[r2SCAN+rVV10//rev-vdW-DF2] reaction Ir(MeCp)(chd)* → Ir(cyclo[C(CH2)CHCHCHCH])(chd)* + H* on Ir(111) precovered with 3.7 NH per nm², 1.61 nm² cell, chd: 1,3-cyclohexadiene (remark: the same calculation in rev-vdW-DF2 missed its lab check on clean surfaces' barriers; the search may have missed a lower arrangement of the layer): activation energy (E_a) relative to the adsorbed reactant state = 1.03 eV
[HSE06 on r2SCAN geometries] low-density amorphous InGaZnO4 (5.53 g/cm³), O atom (bonded to 1 In, 1 Ga and 2 Zn; 2.82 Å from the defect) at interstitial H (charge -1; as a hydroxyl; nearest metals Ga at 2.4 Å, Ga at 2.5 Å, Zn at 2.5 Å, Zn at 2.7 Å and In at 2.9 Å) (remark: such values missed their lab check; a learned potential made the glass; metals trap two of the electrons, and in HSE06 such forms are almost never as stable as charge +1; includes a lasting rearrangement of the glass): oxygen-17 quadrupolar coupling C_Q = -1.70 MHz
[HSE06 on r2SCAN+rVV10 geometries] unsupported (100) nanosheet comprising 8 cationic layers of orthorhombic Pca21-HfO2, polar axis c, with 2 H2O taken up on each face per 25 Å² cell (remark: the same calculation in r2SCAN+rVV10 missed its lab check): specific surface energy (mean of both faces, relative to the crystal and free H2O at 0 K) = 0.0 J m-2, adsorption energy per H2O relative to the bare film (negative if favorable) = -1.194 eV
[CCSD(T)//PBE0-D3(BJ)] gas-phase reaction [BMe2Br]2 → 2 BMe2Br (remark: not checked against measurements; the dimer is a loose pair): dissociation enthalpy ΔH at 298 K = 15.1 kJ/mol